LDA predicts that CaF2-type NiSi2 (+3.6% biaxial strain in the (111) plane) has a calculated band gap of 0.0 eV.

rev-vdW-DF2 predicts that RuNbSi (P-6m2) (on the lattice of NbRuGe) has a lowest zone-center optical phonon frequency (negative if imaginary) of 121.4 cm-1.

PBEsol gives RhKSSe (R3m) a conduction-band effective mass of 0.37 m_e.

r²SCAN gives W2MgBaO8 (I-4m2) (remark: doubtful) a directional harmonic mean hole mass ⟨1/mh*⟩⁻¹ of 2.103 m_e.

PBEsol gives CaBa2Cl6 (P-62m) a bulk modulus K of 42 GPa.

PBEsol gives Mg2Zn3O5 (I-4m2) a conduction-band effective mass of 0.24 m_e.

r²SCAN gives ordered Zr0.5Ti0.5Si (P21/m) an electron-phonon resistivity at 300 K of 22 μΩ cm.

mBEEF predicts that Sn2Sb2Te5 (P-3m1) has a calculated min. direct gap of 0.363 eV.

TPSS predicts that GaPt (P63/mmc) (on the lattice of PtSn) has a density of electronic states g(E) within roughly 0.2 eV on either side of the Fermi level of 0.333 states/eV per atom and a mean magnitude of the group velocity on the Fermi surface of 7.905 10⁵ m/s.

LDA predicts that Hf2CN4 (P-3m1) has a calculated min. direct gap of 2.660 eV.

r²SCAN predicts that LaRhBN (P4/nmm) (remark: doubtful) has an electron-phonon resistivity at 300 K of 18 μΩ cm.

PBEsol gives PtTiSc2N (P4/mmm) a density of electronic states g(E) within roughly 0.2 eV on either side of the Fermi level of 0.862 states/eV per atom, a Hill shear modulus of 80.05 GPa, an E_VRH of 206.1 GPa, a single-crystal elastic constant C11 of 279.5 GPa, a single-crystal elastic constant C12 of 68.34 GPa and a single-crystal elastic constant C13 of 109.9 GPa.